Simulation summary

MgCl2 (10-14) surface, reaction Mg* + 2 Cl* + 2 CO(g) → Mg vacancy + MgCl2(CO)2(g) at a top Mg atom (originally bonded to 5 Cl), surface area of 1.56 nm² per cell by r²SCAN+rVV10 (remark: not checked against measurements) -> overall energy of reaction per atom etched 2.44 eV
BBr* + H* -> HBr* + B* step on the Mo(321) slab by rev-vdW-DF2 (remark: not checked against measurements) -> energy of reaction with all species adsorbed separately 1.74 eV
(031) twin boundary in C54 TiSi2, lattice parameters ordered a < b < c by PBEsol + Landauer transport (remark: the same calculation in r2SCAN missed its lab check on pure metals' clean boundaries) -> RA 1.56 fΩ m², average reflection probability R 48.8 %, G/A (Landauer) 0.3125 ×10¹⁵ S/m²
chlorine adatom on a clean ruthenium (10-10) surface, θ = 1.09 nm⁻² by vdW-DF2 (remark: the same calculation in r2SCAN+rVV10 missed its lab check) -> E_ads (negative for stable adsorption) -3.49 eV, adsorption energy using one-half the total energy of free Cl2 as the zero -2.36 eV
amorphous In-Ga-Zn-O (In:Ga:Zn = 2:1:1), In atom (with a share of the trapped electrons; neighbours O at 2.15, 2.19, 2.23, 2.36 and 2.64 Å; nearest metal In at 3.07 Å; 3.87 Å from the defect) at interstitial H (charge -1; as a hydroxyl; nearest metals Ga at 2.5 Å, Ga at 2.6 Å, In at 2.8 Å, Ga at 3.1 Å and Ga at 3.1 Å) by HSE06 ΔSCF on r²SCAN geometries (remark: not checked against measurements; a learned potential made the glass; it may ionize in a larger cell; metals trap two of the electrons, and in HSE06 such forms are almost never as stable as charge +1; includes a lasting rearrangement of the glass; without the cell's charged background, about 0.2 eV higher per unit of positive charge) -> In 3d core-level binding energy shift relative to the In average in the defect-free film -0.50 eV
wurtzite AlN with Cr on 16.7% of the cation sites, stress-free, one quasi-random Al40Cr8N48 cell, single domain by r²SCAN+rVV10 (remark: not checked against measurements; the gap is narrow, which makes responses unsure) -> e33 1.65 C/m², e31 -0.50 C/m², e15 -0.16 C/m², e31,f -1.28 C/m²
hydroxyl-terminated α-Al2O3(0001) at a bridging OH coverage of 15.3 nm⁻², I atom (bonded to Hf; accepting 2 H bonds from O; one of 4 alike) of intact adsorbed HfI4, θ = 0.73 nm⁻² by r²SCAN ΔSCF on r²SCAN+rVV10 geometries (remark: not checked against measurements) -> I 3d5/2 binding energy shift relative to I bonded to Hf in gas-phase HfI4 -3.45 eV, initial-state contribution to the iodine 3d5/2 chemical shift from iodine bonded to hafnium in HfI4 vapour -2.61 eV, electronic relaxation part of the iodine 3d5/2 XPS shift, referenced to I attached to Hf in HfI4 vapour -0.84 eV
Si3Ge (P-4m2) containing 1.5×10²¹ Sn atoms/cm³ in place of 12.5% of the Ge atoms, neutral dopants arranged periodically in an ordered alloy, fixed undoped r2SCAN cell, without spin-orbit interaction by LAK on r²SCAN geometries (remark: not checked against measurements) -> energy shift of the top of the valence band on doping, with the cores of the host atoms lined up 0.061 eV, valence-band-edge spectral weight after doping 97 %, fraction of the valence band edge state on tin 7.5 %, dopant-induced CB edge shift (host-core reference) -0.014 eV, unfolded spectral weight of the conduction band minimum 98 %, Sn character of the CBM 6.0 %
N2H4 adsorbed on the hydroxylated monoclinic HfO2 (-111) surface (2.3 terminal OH/nm² and 2.3 bridging OH/nm²), molecular adsorbate, areal density 0.76 nm⁻² by HSE06-D3//r²SCAN+rVV10 (remark: not checked against measurements) -> E_ads (negative for stable adsorption) -1.71 eV
isolated system of one neutral lutetium atom and one neutral osmium atom, lowest electronic state found, unrestricted calculation by scalar-relativistic r²SCAN -> excess of α over β electrons at an interatomic distance of 0.6 Å 1, excess of α over β electrons at an interatomic distance of 0.7 Å 1, excess of α over β electrons at an interatomic distance of 0.8 Å 1, excess of α over β electrons at an interatomic distance of 0.9 Å 1, excess of α over β electrons at an interatomic distance of 1 Å 1, excess of α over β electrons at an interatomic distance of 1.1 Å 1
a 4-atom Ru cluster on monolayer 1T-HfS2, lowest form found, unreacted with the surface by DFT-PBEsol (remark: the same calculation in r2SCAN+rVV10 missed its lab check; rests on an intact structure that is metastable against reacting with the surface; the flat form isn't level) -> energy released per atom when isolated adatoms aggregate into the cluster (positive if exothermic) 0.29 eV, energy to remove one atom from the cluster as an isolated adatom -0.01 eV, E_form per atom (vs. bulk metal) 1.78 eV, binding energy per atom relative to free atoms (positive = bound) 5.99 eV
pristine W(110), tetrakis(tert-butoxo)hafnium adsorbed on a full inhibitor layer of 3-hexyne (bound by hexyne → C6H9* + ½ H2; 3.4 per nm²), less one molecule per cell,, 1.48 nm² supercell, gas pressure 10 Pa by transition-state theory on r²SCAN+rVV10 (remark: not checked against measurements; with estimated vibrations) -> log10(equilibrium coverage) of the molecularly adsorbed species at 250 °C, as a fraction of sites and with reactions neglected -7.6